DFT results

Compound & Functional & E_f [eV/atom] & experimental value \\
\hline
zeta′-Au5Sn & LDA & -0.06 & formation enthalpy -34.8 kJ/mol, or -0.0601 eV/atom (ζ′, hcp) \\